Simulation summary

Compound  Theory  Remark  Threshold energy hν for an absorption coefficient of 1 per micron [eV]
cubic CdO2  r2SCAN with independent particles and HSE06's gap, where absorption reaches 1 per μm  by direct transitions alone, 0.08 eV above the indirect gap  3.24